Calculated properties

At the r2SCAN meta-GGA level, LaAgZnAs2 [P3m1, #156] shows a lowest zone-centre optic mode frequency (negative when imaginary) of 55.48 1/cm, an average κL at 300 K of 1.621 W/(m K), a lattice contribution to the thermal conductivity normal to the c axis at 300 K of 1.934 W/(m K) and a κl,avg (300 K, no isotope scattering) of 1.625 W/(m K).